{"formula": "AlBN2", "sg": "P-4m2", "case": "temperature: 300, grain: 20, mass of: B, mass: 27.0", "xc": "Boltzmann equation in r2SCAN, with B's mass set to 27", "mean lattice thermal conductivity in grains of 20 nm at 300 K by the Boltzmann equation in r2SCAN, with one element's mass changed [W/(m K)]": 18.55}